Calculated properties

ruthenium monosilicide (RuSi) (Pm-3m, cubic), B_i migration by RPBE on rescaled r2SCAN geometries (remark: not checked against measurements) -> migration energy for three-dimensional diffusion excluding zero-point energy 1.49 eV, activation energy for three-dimensional migration including r2SCAN zero-point energy 1.45 eV
amorphous HfO2 with 6.7 OH per 100 Å² of surface, reaction O-H* + Hf(MeCp)2Me2 → O-Hf(MeCp)Me2* + MeCpH (Hf(MeCp)2Me2 = dimethylbis(methylcyclopentadienyl)hafnium) at a full inhibitor layer of bis(dimethylamino)dimethylsilane (bound by SiMe2(NMe2)2 + H* → SiC4H12N* + C2H7N; 1.7 per nm²), less one molecule per cell,, 1.19 nm² supercell by r2SCAN+rVV10 (remark: not checked against measurements; an unconfirmed saddle; one patch of a glass that a learned potential made) -> transition-state energy relative to the separated reactants 1.14 eV, Ea from the adsorbed state 2.45 eV, ETS(inhibited) − ETS(uninhibited), each at its best site 1.19 eV
gas-phase abstraction MoH2Cp2 + O → MoHCp2 + OH by PW6B95-D3(BJ)//ωB97X-D3(BJ) (remark: the same calculation in ωB97M-V missed its lab check on transition metals' reaction enthalpies) -> H(products) − H(reactants) at 298 K -147.2 kJ mol⁻¹
gaseous MoCl3(OtBu), name: (tert-butoxo)trichloromolybdenum by ωB97X-D3(BJ) -> shortest central atom–ligand distance d(Mo–Cl) 2.243 Å, largest Mo–Cl separation between centre and ligand 2.257 Å, internuclear separation R(Mo–O) 1.823 Å, min ∠Cl-Mo-Cl 103 deg, max. bond angle Cl-Mo-Cl 110 deg, smallest angle between Mo–Cl and Mo–O bonds at the same Mo atom 107 deg
atomistic model 2 of SiO2 on the (110) surface of silicon, O atom (bonded to 2 Si at 1.59 to 1.60 Å with an angle of 144°; 3.7 Å into the amorphous SiO2 from the interface) in a stack by HSE06 (remark: one small model of the interface) -> ground-state IAO charge of O -0.92 e
gaseous Ni(iPr-amd), name: (N,N'-diisopropylacetamidinato)nickel by r2SCAN-D4//ωB97X-D3(BJ) (remark: not checked against measurements) -> vertical ionization potential 6.13 eV, adiabatic IE 5.94 eV, EA (vertical) 0.49 eV
gas-phase dissociative ionization e⁻ + Ti(NMe2)(OH) → Ti(OH) + NMe2⁺ + 2 e⁻ by PBE0-D3(BJ)//ωB97X-D3(BJ) (remark: not checked against measurements; a ground state's spin is unsure; the ion is taken intact, though it has a lower isomer) -> minimum energy thermochemically required for the reaction at 0 K 12.18 eV
amorphous InGaZnO4 of low density (5.53 g/cm³), Zn atom (bonded to 4 O at 1.88 to 2.06 Å), defect-free, quenched sample 4 by r2SCAN (remark: such values missed their lab check; a learned potential made the glass) -> ⁶⁷Zn quadrupolar coupling constant C_Q -26.4 MHz, asymmetry ηQ of the quadrupole coupling tensor 0.65
bixbyite diindium trioxide, H in an interstitial position paired with Zn at the In position, charge +1, spin 1/2, on the In site with 6 O at a mean 2.19 Å, about C1 symmetry, nucleus: H with 1 O at 0.98 Å, part of the defect, 5.14 Å from the atom with the most spin by PBEsol on HSE06 geometries -> A_iso(¹H) -0.07 MHz, ¹H anisotropic hyperfine constant b (A∥ = a + 2b) 0.43 MHz, Voronoi spin population of the atom 0.000 electrons
non-crystalline Si3N4 with 4.3 surface NH2 and 4.3 surface NH per square nanometer, tricarbonyl(1,3-cyclohexadiene)ruthenium adsorbed on a full inhibitor layer of butanal (bound by butanal → C4H8O*; 0.9 per nm²), 1.16 nm² supercell by transition-state theory on ωB97M-V//r2SCAN+rVV10 (remark: not checked against measurements; one patch of a glass that a learned potential made; the slab has a lower form; with estimated vibrations) -> activation energy of non-dissociative desorption at 250 °C (Arrhenius) 0.77 eV, base-10 logarithm of the rate constant for desorption of the intact molecule in s⁻¹ at 150 °C 8.8, base-10 logarithm of the rate constant for desorption of the intact molecule in s⁻¹ at 250 °C 10.6, base-10 logarithm of the rate constant for desorption of the intact molecule in s⁻¹ at 350 °C 11.8
initially clean Cu(110) after adsorption of 5.6 Br atoms per nm², 0.72 nm² surface cell by r2SCAN+rVV10 (remark: from a provisional projection) -> ⟨ICOHP⟩ of intact Cu–Cu back bonds, before modification, surface Cu sites taking up 1 added Br -0.93 eV, average back-bond ICOHP to Cu after surface modification (unbroken bonds, surface Cu with 1 added Br) -0.85 eV
Si(CH₃)₂(ads) → SiCH₃(ads) + CH₃(ads) on Ir(111) by RPBE//rev-vdW-DF2 (remark: not checked against measurements) -> ΔrE for separately adsorbed species -0.35 eV
amorphous Al2O3 with 7.2 OH per 100 Å² of surface, reaction O-H* + WOCl4 → O-WOCl3* + HCl, 1.11 nm² supercell, gas pressure 10 Pa by transition-state theory on ωB97M-V//r2SCAN+rVV10 (remark: r2SCAN+rVV10 missed its lab check on sticking probabilities; a higher saddle may lie on the way; includes a surface proton's move; one patch of a glass that a learned potential made; other bonds change too; the slab has a lower form) -> log10(r_net / s⁻¹) per site at 150 °C, competing reactions neglected 4.1, log10(r_net / s⁻¹) per site at 250 °C, competing reactions neglected 4.1, log10(r_net / s⁻¹) per site at 350 °C, competing reactions neglected 4.1, log10(r_net / s⁻¹) per site at 450 °C, competing reactions neglected 4.0
single Mo atom adsorbed on Rh(111) at a biaxial strain of −1.5% by r2SCAN+rVV10 (remark: not checked against measurements; the slab's magnetism may be an artefact) -> adatom migration barrier for hopping in the most favourable direction 0.405 eV
monoclinic-phase (001) HfO2 on top of a-SiO2, O vacancy (charge -1; spin moment 1 μB; 1.5 Å into the monoclinic HfO2 from the interface; nearest its centre are Hf at 1.9 Å, Hf at 2.1 Å and Hf at 2.3 Å) in a stack by PBEsol on HSE06 geometries (remark: atoms' shifts narrowly missed their lab check; one small model of the interface) -> initial-state ΔBE(O 1s) due to the defect (avg. of 2 atoms, 3.1 Å from defect center) -0.27 eV, defect-induced O 1s XPS binding energy shift in the initial-state approximation for the one atom of the lower-valued of 2 types located 3.3 Å from the center of the defect -0.33 eV, defect-induced initial-state O 1s binding-energy shift for one atom 3.3 Å from the defect center (higher-valued of 2 site types at that distance) -0.18 eV, initial-state Hf 4f XPS shift produced by the defect at a single atomic site 3.5 Å from its center -0.27 eV, initial-state O 1s XPS shift produced by the defect at a single atomic site 3.5 Å from its center -0.24 eV, defect-induced O 1s XPS binding energy shift in the initial-state approximation for the one atom of the lower-valued of 2 types located 3.6 Å from the center of the defect -0.52 eV
initially clean W(110) after adsorption of 14.2 O atoms per nm², 0.85 nm² surface cell by r2SCAN+rVV10 -> mean QTAIM (Bader) atomic charge in the starting surface, surface W subsequently bonded to 3 added O -0.07 e, Q_Bader (mean, after modification) of surface W bonded to 3 added O 1.05 e, ⟨d(W–W)⟩ of the intact back bonds before modification for surface W bonded to 3 of the added O atoms 2.717 Å, average length of the unbroken W–W back bonds after surface modification, for surface W atoms with 3 added O attached 2.739 Å
reaction Al(C2H5)(Cp)* → Al(C2H5)* + (Cp)* on Al/Ir-terminated IrAl(110) by optB88-vdW//rev-vdW-DF2 (remark: this method puts whole depositions too far uphill) -> ΔrE for separately adsorbed species 0.10 eV
rock-salt titanium(III) nitride (Fm-3m, cubic) by PBEsol (remark: not checked against measurements) -> G/A (ballistic) across (001) 1.13 ×10¹⁵ S/m², G/A (ballistic) across (110) 1.27 ×10¹⁵ S/m², G/A (ballistic) across (111) 1.33 ×10¹⁵ S/m², average Sharvin conductance per unit area over all plane orientations 1.26 ×10¹⁵ S/m²
outward diffusion of N at the Al-terminated Al3Ta(110) surface, 1.4 N atoms/nm², from its most stable site 2.15 to 4.3 Å deep to that up to 2.15 Å deep by RPBE + harmonic transition-state theory on rescaled rev-vdW-DF2 geometries and vibrations (remark: not checked against measurements) -> log₁₀[k(200 °C)/s⁻¹] 2.0, log₁₀[k(300 °C)/s⁻¹] 3.9, log₁₀[k(400 °C)/s⁻¹] 5.3
H + ZrF4 → HF + ZrF3 (abstraction, gas phase) by CCSD(T)//ωB97X-D3(BJ) (remark: the same calculation in ωB97M-V missed its lab check on transition metals' reaction enthalpies) -> H(products) − H(reactants) at 298 K 86.9 kJ mol⁻¹
H interstitial defect in amorphous Ga2O3, 180-atom supercell, sample 4 by HSE06 + transition-state theory with r2SCAN prefactors (remark: a learned potential made the glass; the activation energy is too high, to judge by measurements) -> base-10 logarithm of the defect diffusivity in cm²/s at 100 °C in the +1 charge state -17.1, base-10 logarithm of the defect diffusivity in cm²/s at 200 °C in the +1 charge state -14.0, base-10 logarithm of the defect diffusivity in cm²/s at 300 °C in the +1 charge state -11.9, base-10 logarithm of the defect diffusivity in cm²/s at 400 °C in the +1 charge state -10.5
amorphous In-Zn oxide (In:Zn = 5:1), nearest metal to an H on metal at interstitial H (charge -1) by r2SCAN ΔSCF (remark: not checked against measurements; a learned potential made the glass; some sites include a lasting rearrangement of the glass; most sites probably have a lower form) -> 1σ of the In 3d CLS (N = 7 sites with In as that atom) 0.36 eV
antiparallel bilayer of HfS2 on GaS with its upper layer shifted 5/6 of the cell's long diagonal from AbbA AcB stacking, sites lettered from the bottom, anions in capitals, strained to a common lattice, AbbA BaC is at 1/3 by r2SCAN+rVV10 (remark: not checked against measurements) -> ΔE_stack w.r.t. AbbA BaC 33.49 meV per unit cell, interlayer gap Δz between the interfacial atomic planes 3.439 Å, potential step (top vacuum minus bottom vacuum) -76.9 mV
SiH2Cl2 adsorbed on Si-terminated CoSi2(111) precovered with 16.1 Si per nm², 1.12 nm² cell by RPBE//rev-vdW-DF2 (remark: the same calculation in rev-vdW-DF2 missed its lab check on clean surfaces) -> ΔE_ads (negative for stable adsorption) 0.19 eV, change in E_ads with respect to the pristine surface (positive = less strongly bound) 0.00 eV
zinc-blende GaAs (F-43m), N on As's site next to a vacancy of As, charge +1, atom: Ga with 1 N at 1.97 Å and 2 As at 2.45 Å, 2.0 Å from the defect by HSE06 ΔSCF on r2SCAN geometries (remark: such values missed their lab check, which had only other elements; one k-point can split like atoms by about 0.3 eV) -> Ga 2p core-level shift relative to the perfect crystal 1.15 eV
clean Mo(110), reaction Mo(NtBu)2(NMe2)2 → Mo(NtBu)(NMe2)2* + NtBu* (Mo(NtBu)2(NMe2)2 = bis(tert-butylimido)bis(dimethylamido)molybdenum) at a full inhibitor layer of ethanol (bound by EtOH → C2H5O* + ½ H2; 5.9 per nm²), less one molecule per cell,, 1.54 nm² supercell, gas pressure 10 Pa by transition-state theory on optB88-vdW//r2SCAN+rVV10 (remark: not checked against measurements; a higher saddle may lie on the way; a lower path may exist; a product has no bond to the surface, and might desorb; from a constrained structure, not a true saddle; the product can fall back, so it assumes a further step that takes 1 s; the reference layer relaxed to a lower form; with estimated vibrations) -> log10(r_net / s⁻¹) per site at 150 °C, competing reactions neglected -44.7, log10(r_net / s⁻¹) per site at 250 °C, competing reactions neglected -39.9, log10(r_net / s⁻¹) per site at 350 °C, competing reactions neglected -36.6
Me-amd adsorbed on Sc/Si-terminated ScSi(010) (axes c < a < b), Me-amd: N,N'-dimethylacetamidinate by rev-vdW-DF2 (remark: this method missed its lab check; the program warned about an electronic state) -> E_f [CH4(g)/NH3(g)/H2(g) reference] 2.00 eV
the gas-phase dissociative electron attachment e⁻ + O3 → O2⁻ + O, parent molecule: ozone by CCSD(T)//ωB97X-D3(BJ) (remark: not checked against measurements) -> minimum energy thermochemically required for the reaction at 0 K 0.30 eV
fluorine-on-oxygen substitutional defect in amorphous indium-gallium-zinc oxide (In:Ga:Zn molar ratio of 2:1:2), on O site, pre-defect bond distances 1.90 Å to Ga and 2.05/2.05/2.05 Å to Zn, EC − EF = 0, w.r.t. ½F2 and ½O2 by HSE06 (relaxed in HSE06) (remark: a learned potential made the glass; not checked against measurements; one site in one model; includes a lasting rearrangement of the glass) -> energy required to form the defect in charge state -1 1.17 eV
planar-constrained hexagonal h-Al0.75Sc0.25N doped with Si on 12.5% of cation sites and charge-balanced by 4.17% cation vacancies, fully relaxed, single Al28Sc12Si6N48 SQS by r2SCAN+rVV10 -> mean Bader charge on Al atoms 2.51 e, mean Bader charge on Si atoms 3.13 e, mean Bader charge on Sc atoms 1.89 e, mean Bader charge on N atoms -2.33 e
LaPd2In (P63/mmc, hexagonal), structure optimized with r2SCAN by r2SCAN -> G/A (ballistic) across (0001) 0.369 ×10¹⁵ S/m², G/A (ballistic) across (10-10) 0.593 ×10¹⁵ S/m², G/A (ballistic) across (11-20) 0.583 ×10¹⁵ S/m², G/A (ballistic) across (10-11) 0.569 ×10¹⁵ S/m²
w-Al0.67Sc0.33N:Lu with Lu at 2.08% of cation sites, fully relaxed, single Al31Sc16LuN48 SQS by r2SCAN+rVV10 (remark: not checked against measurements) -> a 3.275 Å, c 4.998 Å